We ran revPBE on CdBi4Te7 (space group P-3m1) and found that its reciprocal of the direction-averaged inverse hole effective mass is 0.174 m_e.
When KSbO2S (space group P4mm) is calculated with MACE-MPA-0 (machine-learned potential), the volume is 20 Å³/atom.